First-principles data

HISS run on regular Si-Si bond with an added N atom near the SiO2/Si0.5Ge0.5(001) interface, Si0.5Ge0.5 strained to Si, 1.6 Å from interface 1 on the Si0.5Ge0.5 side (remark: one site in one model; a metastable level in HSE06; its rebonding leaves an atom further out short of a bond; the same calculation in HSE06 missed its lab check) finished: Et − Ev (0/-1), Si0.5Ge0.5 = 0.43 eV